First-principles data

| formula | symmetry | system | method | remark | relative energy vs. Cmm2 ordering [meV/atom] |
|---|---|---|---|---|---|
| ordered In₀.₂₅Ga₀.₇₅P₀.₅Sb₀.₅ | I-4m2 | - | HSE | doubtful: it includes the strain energy of another functional's geometry | 13.70 |
| In2Ga2PAs3 | Cc | P1 order with 58% unlike pairs | PET-MAD-S 1.6 (machine-learned potential) | - | 4.900 |
| ordered Ga₀.₅In₀.₅P₀.₇₅As₀.₂₅ | Cc | - | HSE | - | 6.444 |